| compound | space group | theory | result | observed |
|---|---|---|---|---|
| cubic BaAl2 | Fd-3m | PBE | density 4.13 g/cm³; energy above competing phases 36 meV/atom; cohesive energy 3.14 eV/atom; states at Fermi level 0.59 per eV per atom | - |
| A15 Ta3Sb | - | r²SCAN+rVV10 | density 15.22 g/cm³; energy above competing phases -19 meV/atom; cohesive energy 7.14 eV/atom; states at Fermi level 0.29 per eV per atom | - |
| rhombohedral Ti2BCl2 | R-3m | r²SCAN | density 3.51 g/cm³; energy above competing phases 23 meV/atom; cohesive energy 5.06 eV/atom; states at Fermi level 0.28 per eV per atom | - |
| Cd2Al2S5 | P-4 | r²SCAN+rVV10 | density 3.51 g/cm³; energy above competing phases 48 meV/atom; cohesive energy 3.86 eV/atom | - |
| Ru2VSi | Fm-3m | PBE | density 8.94 g/cm³; energy above competing phases -111 meV/atom; cohesive energy 6.42 eV/atom; states at Fermi level 0.59 per eV per atom | - |
| MgZrN2 | R-3m | r²SCAN | density 5.21 g/cm³; energy above competing phases 12 meV/atom; cohesive energy 5.84 eV/atom | - |
| orthorhombic Mn5Fe13Ga7Ge3 | Pmm2 | r²SCAN | density 7.88 g/cm³; energy above competing phases 43 meV/atom; states at Fermi level 0.49 per eV per atom | - |
| orthorhombic LuNiGa2 | Cmcm | r²SCAN | density 9.54 g/cm³; energy above competing phases -44 meV/atom; cohesive energy 4.35 eV/atom; states at Fermi level 0.33 per eV per atom | - |
| half-Heusler TiNiGe | - | r²SCAN | density 6.71 g/cm³; energy above competing phases -140 meV/atom; cohesive energy 5.15 eV/atom | TiNiGe (NiTiSi type, Pnma): density = 7.11 g/cm³ (293 K, X-ray density, X-ray diffraction) |
| monoclinic NiPtO4 | P2/c | r²SCAN+rVV10 | density 8.29 g/cm³; cohesive energy 4.48 eV/atom | - |
| tetragonal BaRh2P2 | I4/mmm | PBE | density 6.72 g/cm³; energy above competing phases -99 meV/atom; cohesive energy 5.05 eV/atom; states at Fermi level 0.69 per eV per atom | - |
| rhombohedral CsScS2 | R-3m | r²SCAN+rVV10 | density 3.94 g/cm³; energy above competing phases -30 meV/atom; cohesive energy 4.80 eV/atom | - |